{"compound": "Cs2HF", "space_group": "#166", "system": "neutral Cu_i, 28-atom supercell, referenced to the pure elements", "method": "GGA-PBEsol", "formation energy E_f [eV]": 1.9}
{"compound": "MnBi", "space_group": "P63/mmc", "system": "(10-10) surface, 3.7 Å film", "method": "GGA-PBEsol", "magnetic moment per atom [Bohr magnetons per atom]": 1.8}
{"compound": "Na3AsS4", "space_group": "I-43m", "method": "GGA-PBEsol", "length of lattice vector a [Å]": 6.987, "calculated density [g/cc]": 2.650, "average nearest-neighbour interatomic distance [Å]": 2.443, "minimum atomic pair distance r_min [Å]": 2.194}
{"compound": "ordered In0.25Al0.75(0001) surface", "space_group": "#194", "system": "film thickness 7.7 Å", "method": "RPBE", "remark": "doubtful", "electronic density of states near the Fermi level (within about 0.2 eV) [states/eV per atom]": 0.548}